formula  space group  system  functional  E_vac − E_CBM [eV]
LiNbO3-type magnesium metasilicate  -  (11-20) facet, 4.9 Å film  DFT-PBEsol  3.36
TlBiTe2  R-3m  (10-10) surface, 5.3 Å film  HSE03  4.65